DFT results

Formula  Symmetry  System  Method  Remark  Result
calcium fluoride  Fm-3m  La-on-Ca substitution complexed with the H interstitial  r2SCAN  -  metastable transition level above valence band (+1/0) 3.69 eV
wurtzite gallium(III) nitride  P63mc  F interstitial complexed with the F interstitial  HSE06  the host may rearrange around F_i–F_i(0)  metastable transition level above valence band (0/-1) 1.43 eV; metastable transition level below conduction band (0/-1) 1.76 eV
anatase TiO2  I41/amd  Nb on Ti's site next to a vacancy of Ti  r2SCAN  the host may rearrange around Nb_Ti–v_Ti(0)  metastable transition level above valence band (0/-1) 1.10 eV
sapphire (aluminum oxide)  -  Ge-on-Al substitution complexed with a N-on-O substitution  PBE0  Ge_Al–N_O(+4) may not be converged  metastable transition level above valence band (+4/+3) 0.92 eV